Simulation summary

We ran r2SCAN meta-GGA on YScSe3 (Pnma) and found that its K0 is 67 GPa.

When the (1-22) triclinic PbBi6O12 surface (P-1, triclinic) is calculated with r2SCAN meta-GGA (remark: perhaps lowered by a distortion), the surface formation energy is 0.39 J/m^2.

When Ti2GaN (P63/mmc) is measured, the density is 5.75 g/cm³ (hexagonal, from lattice parameters). We ran r2SCAN meta-GGA on MAX-phase Ti2GaN and found that its volumetric mass density is 5.78 g/cc, its energy relative to competing phases is -41 meV atom⁻¹, its E_coh is 5.57 eV per atom and its total density of states (TDOS) at EF is 0.41 per eV per atom.

We ran r2SCAN meta-GGA on monoclinic Be2TaN3 (Cc, monoclinic) and found that its volumetric mass density is 6.91 g/cc, its energy relative to competing phases is 30 meV atom⁻¹ and its E_coh is 6.18 eV per atom.

We ran r2SCAN meta-GGA on the (001) surface of Na4Ba3Ge2N6 (C2/m) and found that its surface formation energy is 0.55 J/m^2.

When tetragonal Be3As2 (P42/nmc, tetragonal) (temperature: 300) is calculated with Boltzmann equation in r2SCAN, the average lattice thermal conductivity at 300 K from the Boltzmann transport equation with r2SCAN is 11.81 W/mK, the r2SCAN BTE phonon thermal conductivity κph in the direction of poorest heat conduction at 300 K is 8.26 W/mK, the κL,max/κL,min at 300 K (r2SCAN, BTE) is 1.65, the average relative linewidth ⟨Γ/ω⟩ at 300 K from the r2SCAN phonon Boltzmann equation is 1.56 % and the r2SCAN BTE coherent share of κ_lat at 300 K is 5.73 %.

As measured, PdSe2 (orthorhombic, Pbca) has a band gap of 0.4 eV (polycrystal, thermal gap, p-type). We ran HSE06 hybrid DFT on PdSe2 (C2/c) and found that its calculated direct gap Eg^dir is 0.75 eV and its calculated band gap with SOC is 0.70 eV.

We ran r2SCAN+U, at 300 K with vibrations on hexagonal LaTiAsO6 (P6322, hexagonal) and found that its r2SCAN+U volume at 300 K including vibrational effects is 12.76 A^3/atom.

When NaInGeSiAs4 (I-4) is calculated with r2SCAN+rVV10, the heat of formation is -0.16 eV per atom.

We ran HSE06+D3 on TlAg2NbSe4 (I-42m) and found that its heat of formation is -0.38 eV per atom.

We ran HSE06 hybrid DFT on hexagonal Mg2Sn3O8 (P63mc, hexagonal) and found that its κL along the highest-κL direction (BTE, HSE06, 300 K) is 13.70 W/mK and its HSE06 isotope effect P = κ_pure/κ_nat − 1 on the lattice thermal conductivity at 300 K is 3.4 %.

When Y2ScAlN (P4/mmm) is calculated with r2SCAN meta-GGA, the average volume per atom is 20.2 A^3/atom.